Calculated properties

When a neutral strontium vacancy (site 4 of 5) in intermetallic Sr<sub>14</sub>CaMg (space group P4/mmm, #123) (32-atom host supercell, chemical potentials taken from the elemental phases) is calculated with PET-OMat-S (machine-learned potential), the defect formation energy is 0.9 eV.

When a (1 0 0) slab of YTaGe (yttrium tantalum germanide) (space group P4/nmm, #129) (8.0 Å thick film) is calculated with LDA, the work function is 3.9 eV.

We ran PBEsol on a neutral silicon vacancy (site 1 of 2) in TiMo<sub>2</sub>Si<sub>2</sub>C<sub>5</sub> (space group R3m, #160) (40-atom host supercell, chemical potentials taken from the elemental phases) and found that its defect formation energy is 6.1 eV.

We ran SCAN+rVV10 on substitutional niobium on the molybdenum site (site 1 of 2) in α-nickel molybdate (substituted fraction x = 1/4) and found that its net spin moment of the cell is 7 μB and its largest spin moment on one atom is 1.639 μB.

When intermetallic Ti<sub>4</sub>IrRh (space group P4/mmm, #123) is calculated with r2SCAN, the lattice constant a is 3.055 Å and the lattice constant c is 9.788 Å.

When intermetallic Ni<sub>3</sub>Cu<sub>2</sub>Ga (space group Cmmm, #65) is calculated with r2SCAN, the density of states within about 0.4 eV of the Fermi level is 0.656 states/eV per atom.

When substitutional gallium on the cadmium site in Cs<sub>2</sub>CdS<sub>2</sub> (cesium cadmium sulfide) (space group Ibam, #72) (substituted fraction x = 1/6) is calculated with HSE06, the calculated widest gap near the Fermi level is 2.449 eV, the calculated gap between filled and empty levels is 0.492 eV, the net spin moment of the cell is 1 μB and the largest spin moment on one atom is 0.240 μB.

When a (0 1 0) slab of PdNiTe (palladium nickel telluride) (space group Pnma, #62) (9.4 Å thick film) is calculated with r2SCAN, the surface energy is 0.8 J/m2.

We ran r2SCAN on Li<sub>14</sub>Mn<sub>2</sub>O<sub>9</sub> (lithium manganese oxide) (space group P-3, #147) and found that its energy of formation is -1.9 eV/atom.

When Rb<sub>2</sub>PuO<sub>2</sub>Cl<sub>4</sub> (space group C2/m, #12) is calculated with r2SCAN0, the largest spin moment on one atom is 2.287 μB.

We ran PBEsol on substitutional arsenic on the tellurium site in Mg<sub>2</sub>Cd<sub>2</sub>Se<sub>3</sub>Te (space group R3m, #160) (substituted fraction x = 1/4) (remark: doubtful: the moment doesn't fit the electron count, so bands are partly filled on this k-mesh) and found that its net spin moment of the cell is 0.556 μB and its largest spin moment on one atom is 0.148 μB.

We ran LDA on intermetallic Sr<sub>2</sub>PdZn (space group R3m, #160) and found that its density of states within about 0.2 eV of the Fermi level is 0.543 states/eV per atom.